Computed values

InKF4 (Pnma) was studied in r2SCAN meta-GGA, where its electron density of states mass equals 0.64 m_e, its effective density of conduction states at 300 K equals 1.3e+19 per cm³, its distance to the next conduction band equals 0.40 eV, its hole mass equals 7.7 m_e, its hole density of states mass equals 11 m_e and its effective density of valence states at 300 K equals 8.8e+20 per cm³.
Within r²SCAN+rVV10, C2H12GaN2O11P3 (Cc) is found to have an electron density of states mass of 0.81 m_e, an effective density of conduction states at 300 K of 1.8e+19 per cm³, a distance to the next conduction band of 1.08 eV, a hole mass of 13 m_e, a hole density of states mass of 13 m_e and an effective density of valence states at 300 K of 1.2e+21 per cm³.
PbNaRbCl6 (P312) was studied in r²SCAN+rVV10, where its electron density of states mass equals 1.4 m_e, its effective density of conduction states at 300 K equals 4e+19 per cm³, its distance to the next conduction band equals 4.82 eV, its hole mass equals 23 m_e, its hole density of states mass equals 23 m_e and its effective density of valence states at 300 K equals 2.8e+21 per cm³.
LuKP2O7 (P2_1/c) was studied in r2SCAN meta-GGA, where its electron density of states mass equals 0.54 m_e, its effective density of conduction states at 300 K equals 9.9e+18 per cm³, its distance to the next conduction band equals 1.13 eV, its hole mass equals 11 m_e, its hole density of states mass equals 7.8 m_e and its effective density of valence states at 300 K equals 5.5e+20 per cm³.
Within r²SCAN+rVV10, NH4SnBr3 (R3) is found to have an electron density of states mass of 0.76 m_e, an effective density of conduction states at 300 K of 1.7e+19 per cm³, a distance to the next conduction band of 0.36 eV, a hole mass of 0.29 m_e, a hole density of states mass of 0.28 m_e and an effective density of valence states at 300 K of 3.8e+18 per cm³.
C24H22Na2O12P4 (P-1) was studied in r²SCAN+rVV10, where its electron density of states mass equals 6.4 m_e, its effective density of conduction states at 300 K equals 4.1e+20 per cm³, its distance to the next conduction band equals 0.13 eV, its hole mass equals 10 m_e, its hole density of states mass equals 7.3 m_e and its effective density of valence states at 300 K equals 5e+20 per cm³.
Within r2SCAN meta-GGA, Cs2PuP2O8 (P-3m1) is found to have an electron density of states mass of 16 m_e, an effective density of conduction states at 300 K of 1.6e+21 per cm³, a distance to the next conduction band of its spin of 0.00 eV, a hole mass of 2.5 m_e, a hole density of states mass of 6.6 m_e and an effective density of valence states at 300 K of 4.2e+20 per cm³.
Within r2SCAN meta-GGA, Ca2SiF8 (C2/m) is found to have an electron density of states mass of 0.60 m_e, an effective density of conduction states at 300 K of 1.2e+19 per cm³, a distance to the next conduction band of 1.16 eV, a hole mass of 8.0 m_e, a hole density of states mass of 13 m_e and an effective density of valence states at 300 K of 1.1e+21 per cm³.
Within r2SCAN meta-GGA, CeCN2F (Cmcm) is found to have an electron density of states mass of 18 m_e, an effective density of conduction states at 300 K of 2e+21 per cm³, a distance to the next conduction band of its spin of 0.01 eV, a hole density of states mass of 39 m_e, an effective density of valence states at 300 K of 6.1e+21 per cm³ and a distance to the next valence band of its spin of 0.00 eV.
In2KF7 (Immm) was studied in r2SCAN meta-GGA, where its electron density of states mass equals 0.50 m_e, its effective density of conduction states at 300 K equals 8.9e+18 per cm³, its distance to the next conduction band equals 2.92 eV, its hole mass equals 7.4 m_e, its hole density of states mass equals 18 m_e and its effective density of valence states at 300 K equals 1.8e+21 per cm³.
Within r²SCAN+rVV10, C18H10Cl8CuF4N2S2 (P-1) is found to have an electron density of states mass of 7.2 m_e, an effective density of conduction states at 300 K of 4.9e+20 per cm³, a distance to the next conduction band of its spin of 1.22 eV, a distance to the conduction bottom of the other spin of 1.27 eV, a hole mass of 12 m_e and a hole density of states mass of 4.5 m_e.
Within r2SCAN meta-GGA, Ta2Si2O12S (Cc) is found to have an electron density of states mass of 7.9 m_e, an effective density of conduction states at 300 K of 5.6e+20 per cm³, a distance to the next conduction band of 0.02 eV, a hole mass of 4.4 m_e, a hole density of states mass of 6.1 m_e and an effective density of valence states at 300 K of 3.8e+20 per cm³.
Within r2SCAN meta-GGA, Na2GaRhO4 (P2/m) is found to have an electron density of states mass of 0.86 m_e, an effective density of conduction states at 300 K of 2e+19 per cm³, a distance to the next conduction band of 1.01 eV, a hole mass of 2.5 m_e, a hole density of states mass of 3.1 m_e and an effective density of valence states at 300 K of 1.4e+20 per cm³.
Within r²SCAN+rVV10, Cu2TlAsCl6 (R-3) is found to have an electron density of states mass of 0.73 m_e, an effective density of conduction states at 300 K of 1.6e+19 per cm³, a distance to the next conduction band of 0.30 eV, a hole mass of 6.9 m_e, a hole density of states mass of 16 m_e and an effective density of valence states at 300 K of 1.6e+21 per cm³.
SnIn2I2Cl2 (Immm) was studied in r²SCAN+rVV10, where its electron density of states mass equals 1.2 m_e, its effective density of conduction states at 300 K equals 3.3e+19 per cm³, its distance to the next conduction band equals 1.26 eV, its hole mass equals 0.62 m_e, its hole density of states mass equals 1.2 m_e and its effective density of valence states at 300 K equals 3.2e+19 per cm³.
TaCr3Ag2S8 (R-3m) was studied in r2SCAN meta-GGA, where its electron density of states mass equals 0.41 m_e, its effective density of conduction states at 300 K equals 6.5e+18 per cm³, its distance to the next conduction band of its spin equals 0.08 eV, its hole mass equals 0.46 m_e, its hole density of states mass equals 0.46 m_e and its effective density of valence states at 300 K equals 7.9e+18 per cm³.
C9H10Br3NO (P-1) was studied in r²SCAN+rVV10, where its electron density of states mass equals 3.1 m_e, its effective density of conduction states at 300 K equals 1.4e+20 per cm³, its distance to the next conduction band equals 0.16 eV, its hole mass equals 8.8 m_e, its hole density of states mass equals 6.9 m_e and its effective density of valence states at 300 K equals 4.5e+20 per cm³.
Within r²SCAN+rVV10, In2TlNaI4 (P2/m) is found to have an electron density of states mass of 0.34 m_e, an effective density of conduction states at 300 K of 5e+18 per cm³, a distance to the next conduction band of 0.04 eV, a hole mass of 0.30 m_e, a hole density of states mass of 0.29 m_e and an effective density of valence states at 300 K of 4e+18 per cm³.
C3S2Cl4 (P21/c) was studied in r²SCAN+rVV10, where its electron density of states mass equals 4.7 m_e, its effective density of conduction states at 300 K equals 2.6e+20 per cm³, its distance to the next conduction band equals 0.00 eV, its hole mass equals 4.2 m_e, its hole density of states mass equals 9.2 m_e and its effective density of valence states at 300 K equals 7e+20 per cm³.
VPbNa2Cl8 (P2/m) was studied in r²SCAN+U+rVV10, where its electron density of states mass equals 1.6 m_e, its effective density of conduction states at 300 K equals 5.2e+19 per cm³, its distance to the next conduction band of its spin equals 0.97 eV, its hole mass equals 0.83 m_e, its hole density of states mass equals 1.9 m_e and its effective density of valence states at 300 K equals 6.5e+19 per cm³.
Within r2SCAN meta-GGA, ordered Ba0.5Sr0.5Cu2V2O8 (I-42d) is found to have an electron density of states mass of 17 m_e, an effective density of conduction states at 300 K of 1.8e+21 per cm³, a distance to the next conduction band of its spin of 0.00 eV, a hole mass of 16 m_e, a hole density of states mass of 12 m_e and an effective density of valence states at 300 K of 1.1e+21 per cm³.
Ba2AsI (R-3m) was studied in r²SCAN+rVV10, where its electron density of states mass equals 1.1 m_e, its effective density of conduction states at 300 K equals 2.8e+19 per cm³, its distance to the next conduction band equals 1.83 eV, its hole mass equals 3.9 m_e, its hole density of states mass equals 8.4 m_e and its effective density of valence states at 300 K equals 6.1e+20 per cm³.
Within r²SCAN+rVV10, BeCs2Se2 (Cmmm) is found to have an electron density of states mass of 0.82 m_e, an effective density of conduction states at 300 K of 1.9e+19 per cm³, a distance to the next conduction band of 0.08 eV, a hole mass of 1.5 m_e, a hole density of states mass of 2.2 m_e and an effective density of valence states at 300 K of 8.3e+19 per cm³.
C11H16N3O8P (P-1) was studied in r²SCAN+rVV10, where its electron density of states mass equals 10 m_e, its effective density of conduction states at 300 K equals 8e+20 per cm³, its distance to the next conduction band equals 0.09 eV, its hole mass equals 21 m_e, its hole density of states mass equals 9.6 m_e and its effective density of valence states at 300 K equals 7.4e+20 per cm³.
Ag2SrS2 (P-3m1) was studied in r2SCAN meta-GGA, where its electron density of states mass equals 0.20 m_e, its effective density of conduction states at 300 K equals 2.3e+18 per cm³, its distance to the next conduction band equals 1.94 eV, its hole mass equals 1.0 m_e, its hole density of states mass equals 1.9 m_e and its effective density of valence states at 300 K equals 6.8e+19 per cm³.
Within r2SCAN meta-GGA, KHSiO3 (Cmce) is found to have an electron density of states mass of 0.50 m_e, an effective density of conduction states at 300 K of 9e+18 per cm³, a distance to the next conduction band of 1.12 eV, a hole mass of 7.6 m_e, a hole density of states mass of 13 m_e and an effective density of valence states at 300 K of 1.1e+21 per cm³.
Within r2SCAN meta-GGA, Sr2AuN (R3m) is found to have an electron density of states mass of 0.72 m_e, an effective density of conduction states at 300 K of 1.5e+19 per cm³, a distance to the next conduction band of 1.87 eV, a hole mass of 8.4 m_e, a hole density of states mass of 19 m_e and an effective density of valence states at 300 K of 2e+21 per cm³.
Rb3Cd2CrCl9 (C2/m) was studied in r²SCAN+U+rVV10, where its electron density of states mass equals 0.82 m_e, its effective density of conduction states at 300 K equals 1.8e+19 per cm³, its distance to the next conduction band of its spin equals 1.91 eV, its distance to the conduction bottom of the other spin equals 0.49 eV, its hole mass equals 1.4 m_e and its hole density of states mass equals 1.0 m_e.
Ag2TlNaCl6 (R3) was studied in r²SCAN+rVV10, where its electron density of states mass equals 0.60 m_e, its effective density of conduction states at 300 K equals 1.2e+19 per cm³, its distance to the next conduction band equals 2.75 eV, its hole mass equals 2.8 m_e, its hole density of states mass equals 7.5 m_e and its effective density of valence states at 300 K equals 5.2e+20 per cm³.
Within r²SCAN+rVV10, Ra3SeS2 (P-3m1) is found to have an electron density of states mass of 1.1 m_e, an effective density of conduction states at 300 K of 2.8e+19 per cm³, a distance to the next conduction band of 1.34 eV, a hole mass of 1.3 m_e, a hole density of states mass of 4.2 m_e and an effective density of valence states at 300 K of 2.2e+20 per cm³.
lithium formate monohydrate (CH3LiO3) was studied in r²SCAN+rVV10, where its electron density of states mass equals 3.3 m_e, its effective density of conduction states at 300 K equals 1.5e+20 per cm³, its distance to the next conduction band equals 0.02 eV, its hole mass equals 11 m_e, its hole density of states mass equals 14 m_e and its effective density of valence states at 300 K equals 1.4e+21 per cm³.
Within r²SCAN+U, Sr2NbVO6 (C2/m) is found to have an electron density of states mass of 2.0 m_e, an effective density of conduction states at 300 K of 7.1e+19 per cm³, a distance to the next conduction band of its spin of 0.36 eV, a hole mass of 4.4 m_e, a hole density of states mass of 11 m_e and an effective density of valence states at 300 K of 9.3e+20 per cm³.